| Crystal | System | Method | r_min(Ga–N), leaving ligand, reactant [angstrom] | Longest Ga-N contact to the leaving ligand before dissociation, in the reactant [angstrom] | Total Mayer-Wiberg bond order to the leaving ligand | Bader charge of the leaving ligand in the reactant [e] | Electronic dissociation energy to unrelaxed fragments [kJ/mol] |
|---|---|---|---|---|---|---|---|
| gas-phase reaction Ga(Me-amd)3 → Ga(Me-amd)2 + Me-amd | Me-amd: N,N'-dimethylacetamidinato | PBE0-D3(BJ) | 2.058 | 2.061 | 0.91 | -0.62 | 393 |
| gas-phase reaction GaMe2(Me-amd) → GaMe2 + Me-amd | Me-amd: N,N'-dimethylacetamidinato | PBE0-D3(BJ) | 2.019 | 2.024 | 1.05 | -0.59 | 436 |